HSE06 (partly with r²SCAN force constants) + T-matrix and Boltzmann transport gives phosphorus on the gallium site in GaAs (defect charge +2, concentration 1e20 cm⁻³, carrier-phonon scattering not included) (remark: the same calculation in r2SCAN missed its lab check on dopants that give free carriers; the defect's scattering is probably a little low) a lattice thermal conductivity at 300 K (with only the defect's force-constant change) of 36.8 W/(m K).

r²SCAN + T-matrix and Boltzmann transport predicts that gallium on the aluminum site in α-Al₂O₃ (electrically neutral, 1x10^20 defects/cc) (remark: this method missed its lab check) has a lattice thermal conductivity at 300 K (perpendicular to c) of 33.5 W/(m K) and a lattice thermal conductivity at 300 K (along c) of 34.3 W/(m K).

PBEsol (partly with r²SCAN force constants) + T-matrix and Boltzmann transport gives Sc on Al's site in wurtzite AlN in P63mc (neutral, 1e20 defects/cm³) (remark: the same calculation in r2SCAN missed its lab check) a lattice thermal conductivity at 300 K (perpendicular to c) of 189 W/(m K) and a lattice thermal conductivity at 300 K (along c) of 177 W/(m K).

HSE06 (partly with r²SCAN force constants) + T-matrix and Boltzmann transport gives chlorine on a lattice site in cubic C in Fd3̄m (-1 charge state with 2 unpaired e⁻, excluding scattering by free carriers) (remark: the same calculation in r2SCAN missed its lab check on dopants that give free carriers; leaves out scattering by the defect's spin or reorientation; rough, as it's largely extrapolated to long waves; from a small supercell, whose images affect the defect strongly) a lattice thermal conductivity at 300 K (1e21 defects/cm³) of 236 W/(m K).

HSE06 (partly with r²SCAN force constants) + T-matrix and Boltzmann transport predicts that zirconium on the gallium site in alpha-Ga₂O₃ (defect charge +1, concentration 1e20 cm⁻³, carrier-phonon scattering not included) (remark: the same calculation in r2SCAN missed its lab check on dopants that give free carriers; the defect's scattering is probably a little low) has a lattice thermal conductivity at 300 K (perpendicular to c) of 13.4 W/(m K) and a lattice thermal conductivity at 300 K (along c) of 14.5 W/(m K).

PBEsol (partly with r²SCAN force constants) + T-matrix and Boltzmann transport gives the zinc monovacancy (V_Zn) in ZnO (charge state -2, free-carrier scattering neglected, defect concentration 1 × 10²⁰ cm⁻³, directionally averaged) (remark: the same calculation in r2SCAN missed its lab check on dopants that give free carriers; the defect's scattering is probably a little low; a lower structure may have been missed; this charge state may not be the stable one; rough, as an atom is too loosely held to be harmonic) a lattice thermal conductivity at 300 K (free paths limited by boundaries to 20 nm) of 7.46 W/(m K), a lattice thermal conductivity at 300 K (free paths limited by boundaries to 100 nm) of 11.7 W/(m K) and a lattice thermal conductivity at 300 K (free paths limited by boundaries to 1000 nm) of 16.2 W/(m K).

HSE06 (partly with r²SCAN force constants) + T-matrix and Boltzmann transport gives Pt on Si's site in 4H-SiC in P63mc (4H polytype, hexagonal (h) Si site, charge +2, no free-carrier scattering, 1e20 defects/cm³, averaged over directions) (remark: the same calculation in r2SCAN missed its lab check on dopants that give free carriers; from a small supercell, whose images affect the defect strongly) a lattice thermal conductivity at 300 K (with only the defect's mass change) of 143 W/(m K).

r²SCAN + T-matrix and Boltzmann transport gives tin on the zinc site in ZnSe (q = +2, no scattering by free electrons or holes) (remark: this method missed its lab check on dopants that give free carriers; the defect's scattering is probably a little low; the change in the bonds probably reaches beyond the atoms calculated) a lattice thermal conductivity at 300 K (1e17 defects/cm³) of 18.2 W/(m K), a lattice thermal conductivity at 300 K (1e18 defects/cm³) of 18.1 W/(m K), a lattice thermal conductivity at 300 K (1e19 defects/cm³) of 17.6 W/(m K), a lattice thermal conductivity at 300 K (1e20 defects/cm³) of 14.5 W/(m K) and a lattice thermal conductivity at 300 K (1e21 defects/cm³) of 7.58 W/(m K).

HSE06 (partly with r²SCAN force constants) + T-matrix and Boltzmann transport gives a chromium interstitial in zinc blende BP in F4̄3m (zero net charge) (remark: the same calculation in r2SCAN missed its lab check; from a small supercell, whose images affect the defect strongly) a lattice thermal conductivity at 300 K (1e17 defects/cm³) of 533 W/(m K), a lattice thermal conductivity at 300 K (1e18 defects/cm³) of 513 W/(m K), a lattice thermal conductivity at 300 K (1e19 defects/cm³) of 395 W/(m K), a lattice thermal conductivity at 300 K (1e20 defects/cm³) of 186 W/(m K) and a lattice thermal conductivity at 300 K (1e21 defects/cm³) of 65.8 W/(m K).

PBEsol (partly with r²SCAN force constants) + T-matrix and Boltzmann transport gives boron on the antimony site in AlSb (q = -2, no scattering by free electrons or holes) (remark: the same calculation in r2SCAN missed its lab check on dopants that give free carriers; the defect's scattering is probably a little low) a lattice thermal conductivity at 300 K (1e17 defects/cm³) of 40.7 W/(m K), a lattice thermal conductivity at 300 K (1e18 defects/cm³) of 40.1 W/(m K), a lattice thermal conductivity at 300 K (1e19 defects/cm³) of 35.7 W/(m K), a lattice thermal conductivity at 300 K (1e20 defects/cm³) of 21.8 W/(m K) and a lattice thermal conductivity at 300 K (1e21 defects/cm³) of 8.49 W/(m K).

r²SCAN + T-matrix and Boltzmann transport predicts that calcium on a lattice site in Si (charge state +1, 1 unpaired electron, off-center Ca, free-carrier scattering neglected) (remark: this method missed its lab check on dopants that give free carriers; leaves out scattering by the defect's spin or reorientation; rough, as it's largely extrapolated to long waves; rough, as its spin state depends on the k-points; rough, as an atom is too loosely held to be harmonic; its structure depends on the supercell's size) has a lattice thermal conductivity at 300 K (1e21 defects/cm³) of 12.3 W/(m K).

PBEsol (partly with r²SCAN force constants) + T-matrix and Boltzmann transport predicts that chlorine on the arsenic site in c-BAs (neutral charge state, spin moment 2 μB, defect density 1×10²⁰ cm⁻³) (remark: the same calculation in r2SCAN missed its lab check; leaves out scattering by the defect's spin or reorientation; from a small supercell, whose images affect the defect strongly) has a lattice thermal conductivity at 300 K (free paths limited by boundaries to 20 nm) of 17.7 W/(m K), a lattice thermal conductivity at 300 K (free paths limited by boundaries to 100 nm) of 43.2 W/(m K) and a lattice thermal conductivity at 300 K (free paths limited by boundaries to 1000 nm) of 75.8 W/(m K).